| formula | symmetry | case | method | remark | result |
|---|---|---|---|---|---|
| amorphous Ga-Zn oxide (Ga:Zn = 5:1) | - | O atom (neighbours Ga at 1.81 Å (which has 4 O), Ga at 1.92 Å (5 O), Zn at 2.02 Å (4 O)), defect-free, quenched sample 5, 1 eV broadening, energy scale calibrated to ZnO's measured peak | r2SCAN with half a core hole | not checked against measurements; a learned potential made the glass | cross section at the 1st of 2 maxima in the O K-edge NEXAFS spectrum 0.98 Mb; absolute height of the 2nd of 2 peaks in the oxygen K-edge absorption spectrum 1.11 Mb |
| surface reaction Ru(acac)3(ads) → Ru(acac)2(ads) + acac(ads) on Ru(0001) at an initial Zn coverage of 15.7 nm⁻² | - | 1.59 nm² cell, acac: acetylacetonate | harmonic transition-state theory on optB88-vdW//rev-vdW-DF2 | the same calculation in rev-vdW-DF2 missed its lab check on clean surfaces' barriers; DFT didn't follow the whole path; may be too fast, as any rise to the separated fragments isn't counted | log10 kf(200 °C) in s⁻¹ 5.7; log10 kf(300 °C) in s⁻¹ 6.7; log10 kf(400 °C) in s⁻¹ 7.4; base-10 logarithm of the reactive sticking coefficient at 300 °C -6.5 |
| O4SiZr | I41/amd | nitrogen-aluminum pair (N_{O}–Al_{Si}), lowest-energy configuration for each charge state | r²SCAN | the supercell may bias an open shell's anisotropy; not checked against measurements | minimum eigenvalue of the elastic dipole tensor P(q = +3), electron chemical potential at the VBM (positive for a defect that expands the host) 0.8 eV; elastic dipole tensor, middle principal component, q = +3, EF at VBM, positive if the defect expands the lattice 10.5 eV; highest elastic dipole principal value for the defect with charge +3, Fermi level at the top of the valence band (expansion positive) 20.0 eV |
| C diffusion into the Al/Ru-terminated RuAl(110) surface | - | C at 1.3 at./nm², from its strongest binding site on the surface to its strongest within 2.15 Å below it | BEEF-vdW + harmonic transition-state theory on rescaled rev-vdW-DF2 geometries and vibrations | not checked against measurements | lg(k/s⁻¹) at 200 °C -1.1; lg(k/s⁻¹) at 300 °C 1.2; lg(k/s⁻¹) at 400 °C 2.9 |